Simulation summary

With DFT (LDA), we obtain for BaCoAuP (P4/nmm, no. 129) a net magnetic moment μ of 0.08 μB per atom. With WC, we obtain for Pt5InGe (P4/mmm, no. 123) an electronic density of states near the Fermi level (within about 0.4 eV) of 0.475 states/eV per atom. Calculations on a two-dimensional crystal of SiSe (Cmc21, no. 36) (3 layers) with DFT (LDA) yield an effective mass of electrons of 0.37 m₀. With r²SCAN+D3(BJ), we obtain for a Zn-on-Ga substitution in a sheet of RhGaSe3 (1 in 4) (remark: doubtful: the moment doesn't fit the electron count, so bands are partly filled on this k-mesh) a cell spin magnetic moment of 0.776 μB and a largest on-site spin moment of 0.095 μB. With DFT-PBEsol, we obtain for Pu2Pd2In(101) (P4/mbm, no. 127) (3.5 Å film) (remark: not the ground state) an average distance from each atom to its closest neighbor of 2.902 angstrom, a slab thickness between the outermost nuclei of 3.037 angstrom and a min. internuclear distance of 2.846 angstrom. Calculations on a Ge-on-Si substitution in ThCr2Si2-type NpCo2Si2 (1 in 10) with DFT-PBEsol (remark: not the ground state) yield a cell parameter a of 3.815 angstrom, a lattice constant c of 9.751 angstrom, a mean distance between the dopant and its 5 nearest neighbours of 2.347 angstrom and a relative change in mean atomic volume of 0.797 %. With GFN1-xTB (tight binding), we obtain for an I-on-Se substitution in 2H-NbSe2 (1 in 16) (remark: doubtful: it relaxed to a cell whose proportions differ from the given one's by over 8%) an electronic density of states near the Fermi level (within about 0.4 eV) of 0.962 states/eV per atom. With r²SCAN+D3(BJ)-ATM, we obtain for a Ge-on-O substitution (site 3 of 4) in hexagonal YInO3 (P63cm, no. 185) (1 in 18) an energy of substitution of 9.06 eV. With DFT-HSE06, we obtain for BaZnCr2O8 (R-3, no. 148) a cell parameter a of 5.055 angstrom and a lattice constant c of 22.23 angstrom. With DFT (LDA), we obtain for Sn4As3S (Cmmm, no. 65) an electronic density of states near the Fermi level (within about 0.4 eV) of 0.433 states/eV per atom. With r²SCAN-L, we obtain for a neutral S antisite on the Ag site in AgFeS2 (I-42d, no. 122) (40-atom cell, from the pure elements) (remark: doubtful: it includes the strain energy of another functional's geometry) a defect formation energy of 1.34 eV. With r²SCAN+D3(BJ), we obtain for a two-dimensional crystal of RhBr3 (C2/m, no. 12) (3 layers) an ionization potential of 6.33 eV. With rev-vdW-DF2, we obtain for a B-on-N substitution (next to 5 Sc and 1 Ti) in Sc2TiN3 (I4/mmm, no. 139) (1 in 15) (remark: doubtful: it includes the strain energy of another functional's geometry) an energy of substitution of 4.67 eV. With r²SCAN+SOC, we obtain for a Ge-on-In substitution (site 4 of 6) in Au5Ag2In6Sb2 (P1, no. 1) (1 in 12) an electronic density of states near the Fermi level (within about 0.4 eV) of 0.313 states/eV per atom. Calculations on a Bi-on-Sb substitution in Sr4SbTe3 (Pm-3m, no. 221) (1 in 4) with DFT-PBEsol yield an energy of substitution of 0.21 eV. With DFT-r2SCAN, we obtain for an Al-on-In substitution (site 1 of 2) in a sheet of In2Te3 (1 in 14) (remark: doubtful: the result may have an error that comes from the set-up or the analysis) an energy of substitution of -0.18 eV.